compound	case	theory	remark	²H NMR quadrupolar coupling parameter C_Q [MHz]	quadrupole asymmetry parameter η
amorphous form of InGaZnO4	H atom (of a hydroxyl; nearest O at 0.987 and 1.88 Å; its O has Zn at 2.04 Å (which has 4 O), Zn at 2.09 Å (5 O), In at 2.15 Å (6 O)) at interstitial H (charge +1; as a hydroxyl; nearest metals Zn at 2.4 Å, Zn at 2.5 Å, Zn at 2.6 Å, In at 2.7 Å and Zn at 2.9 Å)	HSE06 on r2SCAN geometries	such values missed their lab check, which had only other elements; a learned potential made the glass; includes a lasting rearrangement of the glass	0.227	0.03